{"compound": "aqueous [CoF5(H2O)]²⁻ ion", "system": "octahedrally coordinated, singlet spin state", "method": "B3LYP-D4/C-PCM with 12 explicit outer waters", "remark": "a species may have a lower form", "mean distance from cobalt to the coordinated fluorine atoms [Å]": 1.866, "mean Co–O(H2O) bond length [Å]": 1.930, "number of hydrogen bonds accepted from the solute by outer-shell water molecules": 2, "number of solute–outer water hydrogen bonds with the solute as acceptor": 8}
{"compound": "[CoF2(OH)(H2O)3]⁻ anion in water", "system": "octahedrally coordinated, quartet spin state", "method": "B3LYP-D4/C-PCM with 12 explicit outer waters", "mean distance from cobalt to the coordinated fluorine atoms [Å]": 2.089, "average Co–OH bond length [Å]": 2.047, "mean Co–O(H2O) bond length [Å]": 2.200, "number of hydrogen bonds accepted from the solute by outer-shell water molecules": 7, "number of solute–outer water hydrogen bonds with the solute as acceptor": 9}